Computed values

Formula & Symmetry & Theory & Cl 3p electron count per atom (filled states) & Normalized first moment of the occupied Cl 3p projected density of states about the VBM [eV] \\
\hline
RbMgCl$_{3}$·6H$_{2}$O & C2/c & DFT-r2SCAN & 5.7 & -0.25 \\